{"compound": "β-SrCN2", "space_group": "R-3m", "system": "(10-10) surface, 6.8 Å film", "method": "GGA-PBEsol", "specific surface energy [J/m^2]": 0.86}
{"compound": "Bi₂FeTi₃Sc₃", "space_group": "P-62m", "method": "GGA-PBEsol", "ΔH_f [eV per atom]": -0.41}
{"compound": "A15 InNb₃", "system": "Ga_In defect, 1 in every 8 substituted", "method": "BEEF-vdW", "remark": "doubtful: it includes the strain energy of another functional's geometry", "ΔE_sub [eV]": -0.89}
{"compound": "Ni₂Hf₃Si₃Ge", "space_group": "Cm", "method": "r²SCAN", "density of states within about 0.4 eV of the Fermi energy [states/eV per atom]": 0.341, "mixing energy relative to Hf₃Ni₂Si₄ and Hf₃Ni₂Ge₄ in the C2/m structure [meV per atom]": -4.136}